First-principles data

- the gas-phase insertion WO2Cl2 + GeH2 → WO2(GeH2Cl)Cl: ωB97X-D3(BJ) distance in the product between the formerly bonded W and Cl atoms 3.57 Å, Mayer bond order of the broken W-Cl bond in the product 0.06, length of the newly formed W–Ge bond in the product 2.58 Å, W-Ge Mayer BO (bond formed, product) 0.87, length of the newly formed Ge–Cl bond in the product 2.17 Å, Ge-Cl Mayer BO (bond formed, product) 0.99